Calculated properties

clean β-Ga2O3(010) surface, C atom (bonded to 3 H and N; one of 4 alike) of intact adsorbed SiMe2(NMe2)2, surface concentration Γ = 0.73 nm⁻²
functional: r2SCAN ΔSCF on r2SCAN+rVV10 geometries
remark: its lab check passed, but had no case like this; the surface is metastable, as it has a lower form; at best metastable, as a reacted form is lower
BE(C 1s) relative to E_vac of the surface prior to adsorption (single-line experimental calibration): 292.04 eV

hydroxylated (0001) surface of wurtzite ZnO with 5.6 bridging OH groups per nm², C atom (in C6H15InN; bonded to 3 H and N; one of 2 alike) of the adsorbed product of the step O-H* + InMe2(dmp) → O-InMe(dmp)* + CH4 (dmp = 3-dimethylaminopropyl), surface concentration Γ = 0.92 nm⁻²
functional: HSE06 ΔSCF on r2SCAN+rVV10 geometries
remark: its lab check passed, but had no case like this; the slab has an unscreened polarization field; the slab's own field lowers the top's lines by roughly 0.2 eV against the substrate's; the product may have lower forms
BE(C 1s) relative to E_vac of the surface prior to adsorption (single-line experimental calibration): 289.44 eV

bare Si0.5Ge0.5(100), with buckled dimers (p(2×2)), C atom (bonded to 3 H and N; one of 4 alike) of intact adsorbed SiMe2(NMe2)2, coverage 0.82 per nm²
functional: r2SCAN ΔSCF on r2SCAN+rVV10 geometries
remark: its lab check passed, but had no case like this; one random arrangement of the alloy; at best metastable, as a reacted form is lower
BE(C 1s) relative to E_vac of the surface prior to adsorption (single-line experimental calibration): 291.85 eV

bare NiSi(010), in the setting Pnma, whose b is the shortest axis, C atom (bonded to 3 H and Si; one of 3 alike) of intact adsorbed SiMe3(OH), coverage 0.89 per nm²
functional: RPBE ΔSCF on r2SCAN+rVV10 geometries
remark: its lab check passed, but had no case like this; the thin slab distorts; the surface is metastable, as it has a lower form; the hole is probably overscreened in this small cell
EB(C 1s) (EF = 0, calibrated to one experimental line): 284.77 eV

hydroxylated (-111) face of monoclinic-phase ZrO2 bearing 4.5 bridging OH groups per square nanometer, C atom (bonded to 3 H and C) of intact adsorbed BuPO3H2, surface concentration Γ = 0.75 nm⁻²
functional: r2SCAN ΔSCF on r2SCAN+rVV10 geometries
remark: its lab check passed, but had no case like this; at best metastable, as a reacted form is lower
BE(C 1s) relative to E_vac of the surface prior to adsorption (single-line experimental calibration): 290.11 eV

bare Ir(111) slab, C atom (bonded to 3 H and B, and to Ir of the surface; one of 3 alike) of intact adsorbed BMe3, surface concentration Γ = 0.98 nm⁻²
functional: PBEsol ΔSCF on r2SCAN+rVV10 geometries
remark: its lab check passed, but had no case like this; at best metastable, as a reacted form is lower
EB(C 1s) (EF = 0, calibrated to one experimental line): 283.68 eV

AlN(0001), with OH on three in four of the top Al atoms and H2O on the rest, C atom (in C2H3O2; bonded to 2 O and C) of reacted acetic acid (split into C2H3O2 (on Al) and H (on O)), coverage 1.00 per nm²
functional: HSE06 ΔSCF on r2SCAN+rVV10 geometries
remark: its lab check passed, but had no case like this; the slab has an unscreened polarization field; the surface is metastable, as it has a lower form; the slab's own field lowers the top's lines by roughly 0.55 eV against the substrate's; other products may be lower; less sure, as electrons probably drifted into a level that the hole pulls down
BE(C 1s) relative to E_vac of the surface prior to adsorption (single-line experimental calibration): 294.27 eV

bare Cu(111) slab, C atom (in CH3; bonded to 3 H, and to 3 Cu of the surface; one of 2 alike) of the adsorbed product of the step AlMe2* → AlMe* + Me* (earlier: AlMe3 monomer dissociates at its bond to Me), surface concentration Γ = 1.14 nm⁻²
functional: PBEsol ΔSCF on r2SCAN+rVV10 geometries
remark: its lab check passed, but had no case like this; the product may have lower forms
EB(C 1s) (EF = 0, calibrated to one experimental line): 283.84 eV

clean TiN(100) surface, C atom (in C3H7O; bonded to H, O and 2 C) of the adsorbed product of the step Ti(OiPr)4 → Ti(OiPr)3* + OiPr*, surface concentration Γ = 0.86 nm⁻²
functional: RPBE ΔSCF on r2SCAN+rVV10 geometries
remark: its lab check passed, but had no case like this; not fully relaxed in its magnetic state; the product may have lower forms; the hole is probably overscreened in this small cell
EB(C 1s) (EF = 0, calibrated to one experimental line): 287.38 eV

hydroxylated α-Al2O3(0001) surface with 15.3 bridging OH groups per nm², C atom (in a molecule with no bond to the surface; bonded to 3 H and C; one of 3 alike) of intact adsorbed (3-aminopropyl)triethoxysilane, surface concentration Γ = 0.73 nm⁻²
functional: PBEsol ΔSCF on r2SCAN+rVV10 geometries
remark: its lab check passed, but had no case like this
BE(C 1s) relative to E_vac of the surface prior to adsorption (single-line experimental calibration): 290.03 eV

(101)-oriented α-cristobalite SiO2 with a single-silanol surface concentration of 4.9 × 10¹⁴ cm⁻², C atom (in C5H14OSbSeSi; bonded to 3 H and Si; one of 3 alike) of the adsorbed product of the step O-Sb(OEt)2* + Se(SiMe3)2 → O-Sb(OEt)(Se(SiMe3))* + SiMe3(OEt) (earlier: Sb(OEt)3 binds at O-H and loses OEt as EtOH), surface concentration Γ = 0.61 nm⁻²
functional: HSE06 ΔSCF on r2SCAN+rVV10 geometries
remark: its lab check passed, but had no case like this; the product may have lower forms; less sure, as electrons probably drifted into a level that the hole pulls down
BE(C 1s) relative to E_vac of the surface prior to adsorption (single-line experimental calibration): 289.83 eV

HfO2 (amorphous, 6.7 surface OH per nm²), C atom (in C4H10AlO; bonded to 3 H and Al) of the adsorbed product of the step O-H* + AlMe2(OiPr) → O-AlMe(OiPr)* + CH4, surface concentration Γ = 0.84 nm⁻²
functional: PBEsol ΔSCF on r2SCAN+rVV10 geometries
remark: its lab check passed, but had no case like this; one small patch, and a learned potential made the glass; the product may have lower forms
BE(C 1s) relative to E_vac of the surface prior to adsorption (single-line experimental calibration): 288.24 eV

silicon (100) surface (2×1) whose dimers each carry one hydrogen atom and one OH group, with all the groups on the same side of the row, C atom (in C12H31MoN4; bonded to 3 H and N; C-N 1.46 Å; one of 2 alike) of reacted Mo(NtBu)2(NMe2)2 (turned into C12H31MoN4 (with H from the slab, on O)), surface concentration Γ = 0.42 nm⁻²
functional: r2SCAN ΔSCF on r2SCAN+rVV10 geometries
remark: its lab check passed, but had no case like this; the surface is metastable, as it has a lower form; other products may be lower
BE(C 1s) relative to E_vac of the surface prior to adsorption (single-line experimental calibration): 289.55 eV

bare Ge(100) in the p(2×2) buckled-dimer reconstruction, C atom (bonded to H and 2 C, and to Ge of the surface) of intact adsorbed Pt(MeCp)Me3, surface concentration Γ = 0.78 nm⁻²
functional: HSE06 ΔSCF on r2SCAN+rVV10 geometries
remark: its lab check passed, but had no case like this; partly dissociated, with a bond stretched by over 18%; at best metastable, as a reacted form is lower
BE(C 1s) relative to E_vac of the surface prior to adsorption (single-line experimental calibration): 289.24 eV

bare W(110) slab, C atom (in C5H4; bonded to H and 2 C, and to 2 W of the surface; one of 2 alike) of the adsorbed product of the step C5H5* → C5H4* + H* (earlier: Cp is adsorbed alone), surface concentration Γ = 0.88 nm⁻²
functional: RPBE ΔSCF on r2SCAN+rVV10 geometries
remark: its lab check passed, but had no case like this; the product may have lower forms
EB(C 1s) (EF = 0, calibrated to one experimental line): 284.82 eV

bare Al(111) slab, C atom (in CO; bonded to O, and to Al of the surface) of reacted CO2 (split into O (on Al) and CO (on Al)), surface concentration Γ = 0.91 nm⁻²
functional: RPBE ΔSCF on r2SCAN+rVV10 geometries
remark: its lab check passed, but had no case like this; other products may be lower
EB(C 1s) (EF = 0, calibrated to one experimental line): 285.62 eV